Formula & Space group & Theory & Mean free path of conduction electrons at 300 K with the r2SCAN meta-GGA [nm] \\
\hline
LiZnGe & P-6m2 & phonons alone in r²SCAN, at 300 K & 14.5 \\